{"compound": "polar orthorhombic (Pca21) ZrO2 with Pr on 12.5% of the cation sites and compensating vacancies on 3.12% of the O sites", "system": "stress-free, one quasi-random Zr28Pr4O62 cell, single domain, axis 1 the long one and 3 along the polarization as counted from fluorite", "method": "r2SCAN+rVV10", "remark": "the polar phase is strongly distorted", "clamped-ion piezoelectric constant e33 [C/m²]": 0.41, "internal-strain part of the piezoelectric constant e33 [C/m²]": -0.59, "clamped-ion elastic constant C33 [GPa]": 424}
{"compound": "HfO2 (polar orthorhombic, No. 29) doped with Y and P on 6.25% and 6.25% of the cation sites respectively", "system": "mechanically free, single Hf28Y2P2O64 SQS, monodomain, long axis as 1, polarization as 3, sign of P taken from the fluorite reference", "method": "r2SCAN+rVV10", "clamped-ion piezoelectric constant e33 [C/m²]": 0.46, "internal-strain part of the piezoelectric constant e33 [C/m²]": -2.32, "clamped-ion elastic constant C33 [GPa]": 453}